Calculated properties

formula	space group	functional	formation energy [eV per atom]
K3NbO3(O2)	Pnma	r2SCAN meta-GGA	-2.08
Zr5Hg4C2N2	P-3m1	r2SCAN meta-GGA	-0.99